First-principles data

Compound & Theory & Distance to the nearest W atom (at its lowest site) [Å] & Height above the clean surface's outermost atom (at its lowest site) [Å] & Bader charge (at its lowest site) [e] & Magnitude of its Hirshfeld spin moment (at its lowest site) [μB] \\
\hline
Ru/W(110) (single adatom, 3% biaxial tensile strain) & r²SCAN+rVV10 & 2.40 & 1.75 & -0.68 & 0.00 \\